[r2SCAN+rVV10] moly disulfide (P63/mmc, no. 194), 2H, uniaxial tensile stress along [0001]: strain energy at 11.3% tensile strain = 17.2 meV per atom, strain energy at 11.9% tensile strain = 18.4 meV per atom, strain energy at 12.5% tensile strain = 19.5 meV per atom, strain energy at 13.1% tensile strain = 20.8 meV per atom, strain energy at 13.8% tensile strain = 22.0 meV per atom, strain energy at 15% tensile strain = 24.4 meV per atom
[PBEsol] substitutional Si on the Ti site in the TiN(001)/m-HfO2(010)/TiN(001) MIM stack, O-rich by 7.5 per nm², electrode plane in contact with the oxide, interface 1, first shell of 5 N + 1 O, defect coverage 9.4×10¹³ cm⁻² (remark: one site in one model; not checked against measurements): formation energy with the Fermi level aligned to that of the electrode, using Si and hcp Ti as reference states = 2.63 eV
[ωB97X-D3(BJ)] gaseous BCl2(NC4H8)⁻, doublet, anion of: dichloro(pyrrolidino)borane (remark: the ion is at best metastable): B–Cl distance (center to ligand) = 1.873 Å, B–N interatomic distance = 1.474 Å, bond angle ∠(Cl–B–Cl) = 111 deg, Cl–B–N angle = 113 deg
[HSE06] O interstitial near the amorphous HfO2/amorphous SiO2 interface, in a-HfO2 1.0 Å from interface 2, nearest neighbours 2 Hf + 1 O when q = +2, 2 Hf + 1 Si when q = -2 (remark: one site in one model): M_tot (spin) for charge state +2 = 0.00 Bohr magnetons, shortest bond length of the O atom, to O, charge state +2 = 1.451 Å, net atomic charge on the O atom from IAO population analysis, charge state +2 = -0.41 e
[r2SCAN] extra Co atom in OSG (SiCOH) with a CH3:Si ratio of 1:3, q = +1 e, averaged over the simulation cells (remark: the glass is a bond-switching model): q_Bader(Co) at the migration saddle = 0.79 e, M_tot (migration transition state) = 2 Bohr magnetons, d_min(Co–X), X = any atom, migration saddle point = 1.97 Å, strain energy of the amorphous host at the migration saddle point = 0.58 eV
[HSE06] β-Ga2O3 (C2/m), Fe on Ga's site next to Zn on Ga's site, in its lowest form at each charge (remark: the spin is unsure; the supercell may bias an open shell's anisotropy; not checked against measurements): shift of the defect formation energy on -1.5% hydrostatic volume change, q = +1, Fermi level pinned at the valence band maximum = -16 meV, shift of the defect formation energy on +1.5% hydrostatic volume change, q = +1, Fermi level pinned at the valence band maximum = 11 meV, strain-induced shift in formation energy under -2% in-plane biaxial strain on (001), q = +1, EF = E_VBM = -88 meV, strain-induced shift in formation energy under +2% in-plane biaxial strain on (001), q = +1, EF = E_VBM = 149 meV, change in defect formation energy at -1% strain under uniaxial stress along [100], charge state +1, Fermi level at the VBM = -24 meV, change in defect formation energy at +1% strain under uniaxial stress along [100], charge state +1, Fermi level at the VBM = 25 meV
[r2SCAN+rVV10] bilayer of WSiGeN4 (N-Si-N-W-N-Ge-N from the bottom) on MoSi2N4 with its upper layer shifted 5/12 of the cell's long diagonal from AbBcBbA AbBcBbA stacking, sites lettered from the bottom, anions in capitals, strained to a common lattice, AbBcBbA BcCaCcB is at 1/3 (remark: not checked against measurements): E_rel vs. AbBcBbA BcCaCcB stacking = 7.39 meV per unit cell, spacing of the atomic planes bounding the van der Waals gap = 3.040 Å, change in electrostatic potential from the bottom vacuum to the top vacuum = -461.0 mV
[B3LYP-D4/C-PCM] second intermediate in the aqueous cleavage of the Si-O bond of SiF3-OH by H3PO4 with H3O⁺, 3 further explicit waters, etchant at 1 mol/L, its parts already together, associative path; at this point: adduct: silicon–oxygen separation along the bond to the leaving group = 1.813 Å
[harmonic transition-state theory on rev-vdW-DF2] the reaction Mo(NH3)(CO)6* → Mo(NH3)(CO)5* + CO* on Mo/N-terminated β-Mo2N(001) (remark: this method missed its lab check on barriers; the path may rise further; only an estimate, as no saddle converged): log10 of the forward rate coefficient in s⁻¹ at 200 °C = 12.2, log10 of the forward rate coefficient in s⁻¹ at 300 °C = 12.2, log10 of the forward rate coefficient in s⁻¹ at 400 °C = 12.2, log10 of the backward rate constant in site⁻¹ s⁻¹ at 300 °C and unit coverages = -11.6
[r2SCAN+rVV10] initially clean rutile GeO2(110) with 0.9 adsorbed HF molecules per nm², surface area of 1.07 nm² per cell (remark: sensitive to the slab's thickness): number of broken back bonds per cell = 0
[rev-vdW-DF2] pristine (110) face of NiAl, ordered monolayer of the phosphonic acid C10H6F17O3P (R-PO(OH)2 → RPO3* + H2, R = 1H,1H,2H,2H-perfluorodecyl), 2.89 × 10¹⁴ molecules/cm², 1 per cell (remark: this kind of calculation missed its lab check; such changes were mostly too negative): change in work function after coating (Δφ) = 0.11 eV
[r2SCAN+rVV10] α-cristobalite SiO2(101) surface with 4.9 single silanol groups per nm², Si atom (in C6H18SbSi2Zn; bonded to 3 C and Sb; one of 2 alike) of the adsorbed product of the step O-ZnCl* + Sb(SiMe3)3 → O-Zn(Sb(SiMe3)2)* + SiMe3Cl (earlier: ZnCl2 binds at O-H and loses Cl as HCl), surface coverage 0.61 nm⁻² (remark: the product may have lower forms): minimum bond distance r_min(Si–C) = 1.87 Å, largest bonded Si–C distance = 1.88 Å, length of the Si–Sb bond = 2.59 Å, height along the surface normal, measured from the adsorbate-free slab's topmost heavy atom = 2.5 Å
[r2SCAN] grain boundary diffusion of Ru along the Σ5 (310)[001] symmetric tilt grain boundary in fcc Cu (remark: this method missed its lab check; may depend on the cell's width): migration energy of the Ru interstitial or interstitialcy along [1-30] = 1.49 eV
[PBEsol on r2SCAN geometries] Ta4N5 (I4/m), Ru on Ta's site, rich limits set by the pure elements or spontaneous vacancies, ignoring other compounds (remark: not checked against measurements): solution energy of Ru under Ta-rich conditions, relative to bulk Ru = 4.04 eV, solution energy of Ru under N-rich conditions, relative to bulk Ru = 1.21 eV
[r2SCAN] boundary diffusion of Re in fcc Rh along the Σ11 (113)[1-10] symmetric tilt boundary (remark: this method missed its lab check; not relaxed in its magnetic state): segregation energy, E_seg, with respect to the most stable bulk site in Rh (negative for attraction) = -0.02 eV
[rev-vdW-DF2] bare Ir(111), ordered monolayer of the thiol C6H5F9S (R-SH → RS* + ½ H2, R = 1H,1H,2H,2H-perfluorohexyl), 2.24 molecules per nm², 1 per cell (remark: this kind of calculation missed its lab check; such tilts were far too large): angle between the chain axis and the surface normal = 62 deg
[PBEsol] β-Si3N4(0001) (NH2: 6.0 nm⁻², NH: 6.0 nm⁻²), band of the rock of NH2 bonded to Si (mixed with the wag of NH2 bonded to Hf and Si; the highest in wavenumber of 3 such; one mode per cell) at the reacting site after the step N-HfCl(NH2)2* + NH3 → N-Hf(NH2)3* + HCl (earlier: HfCl4 binds at N-H and loses Cl as HCl, then NH3 replaces the grafted group's Cl with NH2, releasing HCl (twice)), in-plane cell area of 1.5 nm² (remark: not checked against measurements; the product may have lower forms): integrated IR absorption intensity per cell, polarised along the surface normal = 3.4 km/mol
[ωB97X-D3(BJ)] gas-phase formation of W(OH)3Cl2 and HCl from W(OH)2Cl3 and H2O by protonolysis: ΔS_rxn at 298 K and 1 bar = -6.8 J/(mol K), ΣZPE(products) − ΣZPE(reactants) = -5.2 kJ mol⁻¹
[optB88-vdW//rev-vdW-DF2] adlayer of atomic Cu on Al/Cu-terminated θ-CuAl2(101), in-plane cell area 1.41 nm² (remark: not checked against measurements; lies above a mixture of thinner and denser layers in rev-vdW-DF2): mean formation energy per adsorbate under Cu-rich conditions (μ_Cu of the bulk solid) at 2.1 nm⁻² = -0.04 eV
[r2SCAN] Mo diffusion along the (21-31) twin boundary in hcp Ru (remark: this method missed its lab check): relative energy of substitutional Mo, referenced to the most stable Mo state there = 0.00 eV, energy of the Mo_Ru–V_Ru pair relative to the most stable Mo state there = 1.35 eV, excess energy of interstitial or interstitialcy Mo over the most favorable Mo state there = 1.72 eV
[rev-vdW-DF2] the reaction CH3CH* → CH2CH* + H* on Si/Ti-terminated Ti5Si3(0001) (remark: the program warned about an electronic state): d(C–H) at the transition state for the bond being cleaved = 1.84 Å, ν_imag of the transition state (magnitude, slab frozen) = 816 cm^-1, Bader charge on the adsorbate in the transition state (net) = -1.20 e, zero-point energy contribution to the forward activation barrier = -0.15 eV
[PBEsol] H-saturated Si0.5Ge0.5(100)-(2×1) with one H per dimerized surface atom, band of the Ge-H stretch of GeH bonded to three Si (one mode per cell) at the reacting site after the step Si-H* + Hf(NEtMe)4 → Si-Hf(NEtMe)3* + HNEtMe, in-plane cell area of 1.2 nm² (remark: one random arrangement of the alloy; the product may have lower forms): wave number (harmonic) = 1975 cm^-1
[r2SCAN] titanium trialuminide(101) slab (I4/mmm, no. 139), D0₂₂, 17.4 Å slab, stepped surface, 5.06 × 7.40 Å surface cell at 73°, Al atom 2.44 Å below the topmost atom (remark: r2SCAN probably overstates the clean faces' magnetism): Bader charge = -0.26 e, shortest Al-Al interatomic distance = 2.677 Å, site-resolved magnetic moment = 0.00 Bohr magnetons
[r2SCAN+rVV10] TiO2/SiO2 superlattice (anatase structure, (001) orientation), 5/1 cation-plane stacking, zero stress, I-4m2 symmetry (remark: not checked against measurements; functionals give different space groups): effective coordination number of Si = 5.7, largest silicon shift from the ideal position = 0.00 Å, largest oxygen shift from the ideal position = 0.26 Å
[r2SCAN ΔSCF on r2SCAN+rVV10 geometries] Si(100)-(2×1) with two F atoms per dimer, one at each end, Ru atom (in O2Ru; bonded to 2 O, and to 2 Si of the surface) of reacted RuO4 (split into O2Ru (on Si) and 2 × O (on Si)), surface coverage 0.85 nm⁻² (remark: not checked against measurements; other products may be lower; less sure, as electrons probably drifted into a level that the hole pulls down; less sure for a transition metal in a compound): Ru 3d5/2 chemical shift referenced to the ruthenium atom bonded to 4 O in the free RuO4 molecule = -7.31 eV, Ru 3d5/2 BE shift due to final-state effects, referenced to Ru with 4 bonded O neighbors in RuO4 vapor = -3.82 eV
[r2SCAN] amorphous In-Ga oxide (In:Ga = 2:1), O atom (bonded to 3 In and 1 Ga; 3.71 Å from the defect) at interstitial H (charge -1; as a hydroxyl; nearest metals In at 2.8 Å, In at 2.8 Å, In at 3.0 Å, In at 3.0 Å and In at 3.2 Å) (remark: not checked against measurements; a learned potential made the glass; metals trap two of the electrons, and in HSE06 such forms are almost never as stable as charge +1; includes a lasting rearrangement of the glass; without the cell's charged background, about 0.2 eV higher per unit of positive charge; with the core hole its sign may differ): initial-state O 1s binding energy relative to the average for oxygen in the defect-free film = -0.09 eV, O 1s BE shift (initial state only, same atom, defective minus pristine) = -0.09 eV
[HSE06 ΔSCF on r2SCAN geometries] amorphous mixed oxide of indium, gallium and zinc in the atomic proportions 4:2:3, O atom (neighbours Ga at 1.83 Å (which has 4 O), Zn at 2.00 Å (4 O), In at 2.11 Å (5 O); 2.72 Å from the defect) at an O vacancy (charge 0; the missing O was bonded to 2 In and 2 Zn; nearest metals Zn at 1.8 Å, In at 1.9 Å, Zn at 2.1 Å, In at 2.4 Å and Ga at 3.4 Å) (remark: not checked against measurements; a learned potential made the glass): O 1s core-level shift (CLS) from the mean O binding energy in the pristine film = -0.38 eV
[optB86b-vdW on r2SCAN geometries] molybdenum (Im-3m, no. 229), vacancy-mediated Sc diffusion, substituting for Mo, as a complex with a vacant Mo site (remark: the same calculation in r2SCAN missed its lab check on differences between solutes): intrinsic diffusion activation energy (equilibrium vacancies) = 4.08 eV, activation energy of diffusion at a fixed vacancy concentration = 1.19 eV
[PBEsol] vanadium aluminium carbide (P63/mmc, no. 194), MAX phase, shear system (0001)[2-1-10], all other stress components held at zero (remark: the same calculation in r2SCAN missed its lab check): theoretical strength in shear τth (first local maximum of the Cauchy stress) = 15.4 GPa
[binary-encounter-Bethe (BEB) theory on G0W0 levels//ωB97X-D3(BJ)] gaseous V(OMe), name: methoxovanadium (remark: not checked against measurements): total cross section for ionization by electron impact at 50 eV = 9.62 Å², total cross section for ionization by electron impact at 70 eV = 10.1 Å², total cross section for ionization by electron impact at 100 eV = 9.94 Å², total cross section for ionization by electron impact at 200 eV = 8.15 Å², total cross section for ionization by electron impact at 500 eV = 4.96 Å², total cross section for ionization by electron impact at 1000 eV = 3.06 Å²
[ωB97M-V/SMD//B3LYP-D4] Ge cluster model GeH2(GeH3)-GeH3 undergoing Ge-Ge oxidation by HO2⁻ in water, etchant 1 mol dm⁻³, 1 additional explicit solvent water, single-step oxidation (remark: this method missed its lab check; with so few waters the separated reactants lie too high, so the etchant seems too reactive): relative Gibbs energy of the pre-reactive complex (25 °C, separated reactants as zero) = 27.2 kJ mol⁻¹, Gibbs energy of the transition state relative to the separated reactants (2 Ge-O bonds form, Ge-Ge breaks and O-O breaks, 25 °C) = 112.8 kJ mol⁻¹, ΔG(separated reactants → product complex) at 25 °C = -316.9 kJ mol⁻¹
[harmonic transition-state theory on optB88-vdW//rev-vdW-DF2] reaction Hf(N(CH3)2)Cp(NH)* + H* → HfCp(NH)* + HN(CH3)2* on Hf/N-terminated HfN(100) (remark: the same calculation in rev-vdW-DF2 missed its lab check on barriers): log10 of the backward rate constant in site⁻¹ s⁻¹ at 300 °C and unit coverages = 8.2